Simulation summary

DFT (r2SCAN) gives Co3Sn3Si in Cm (+1% biaxial strain in the (001) plane) an electronic density of states near the Fermi level (within about 0.2 eV) of 0.551 states/eV per atom, a strain-induced change in total energy of 1.836 meV atom⁻¹ and a mean in-plane stress σ_∥ (positive = tensile) of 1.697 GPa.

PBE+D3(BJ) predicts that In2GaNAs2 in P3m1 has an electronic density of states near the Fermi level (within about 0.2 eV) of 0.106 states/eV per atom.

DFT (PBE) gives Mo2RuN3 in P-6m2 an electronic density of states near the Fermi level (within about 0.2 eV) of 0.535 states/eV per atom.

DFT (LDA) gives Cr3Si in Pm-3n (+2.25% [110]/[001] shear strain) an electronic density of states near the Fermi level (within about 0.2 eV) of 0.679 states/eV per atom.

DFT (PBEsol) predicts that ScVAlAs in Pm (+2.25% [100]/[010] shear strain) has an electronic density of states near the Fermi level (within about 0.2 eV) of 0.488 states/eV per atom, a strain-induced change in total energy of 1.514 meV atom⁻¹ and a τ_shear of 1.318 GPa.

DFT (r2SCAN) predicts that HfTiNbVN4 in P2/m (using the HfTiTaNbN4 cell parameters) (remark: doubtful) has an electronic density of states near the Fermi level (within about 0.2 eV) of 0.309 states/eV per atom, a spin polarisation near the Fermi level of -19.56 % and a largest atomic spin magnetic moment of 1.957 μB.

DFT (PBE) predicts that CoAg in R-3m has an electronic density of states near the Fermi level (within about 0.2 eV) of 0.999 states/eV per atom, a mean Fermi velocity ⟨v_F⟩ of 3.476 10⁵ m/s, a spin polarisation near the Fermi level of -71.79 % and a largest atomic spin magnetic moment of 1.858 μB.

DFT (PBE) predicts that a nanosheet of FeCl2 has an electronic density of states near the Fermi level (within about 0.2 eV) of 0.838 states/eV per atom, a spin polarisation near the Fermi level of -100 % and a largest atomic spin magnetic moment of 3.488 μB.

DFT (r2SCAN) predicts that PdS in P63mc has an electronic density of states near the Fermi level (within about 0.2 eV) of 0.849 states/eV per atom, a mean Fermi velocity ⟨v_F⟩ of 4.372 10⁵ m/s, a G_VRH of 6.88 GPa, a Young's modulus (Voigt–Reuss–Hill average) of 20.12 GPa, an energy difference ΔE with respect to the P42/m phase of 333.0 meV atom⁻¹ and a ν_H of 0.462.

RPBE predicts that HfNi2Si2 in I4/mmm has an electronic density of states near the Fermi level (within about 0.2 eV) of 0.541 states/eV per atom.

DFT (LDA) gives Ru2IrNi in P2/m an electronic density of states near the Fermi level (within about 0.2 eV) of 1.192 states/eV per atom and a mean Fermi velocity ⟨v_F⟩ of 3.964 10⁵ m/s.

DFT (PBE) gives YAl2Si2 in P-3m1 an electronic density of states near the Fermi level (within about 0.2 eV) of 0.328 states/eV per atom.

GFN1-xTB (tight binding) predicts that a nanosheet of WNbS4 has an electronic density of states near the Fermi level (within about 0.2 eV) of 0.770 states/eV per atom.

RPBE+SOC gives WPdSi in I4mm (using the WGeSi cell parameters) an electronic density of states near the Fermi level (within about 0.2 eV) of 0.877 states/eV per atom and a mean Fermi velocity ⟨v_F⟩ of 3.912 10⁵ m/s.

SCAN gives SnHgSeTe in Pmm2 (uniaxial [001] strain of -2%) an electronic density of states near the Fermi level (within about 0.2 eV) of 0.208 states/eV per atom and a mean Fermi velocity ⟨v_F⟩ of 7.281 10⁵ m/s.

vdW-DF-C09 predicts that SbBN2 in R3m has an electronic density of states near the Fermi level (within about 0.2 eV) of 0.237 states/eV per atom and a mean Fermi velocity ⟨v_F⟩ of 5.004 10⁵ m/s.